Calculated properties

orthorhombic Gd3Ga2Al10 in Imm2, #44 by PBE+U -> ΔE_f -0.25 eV per atom
orthorhombic ordered Mo0.75W0.25Se2 in Imm2, #44 by rev-vdW-DF2 -> cell volume per atom 20.6 Å3/atom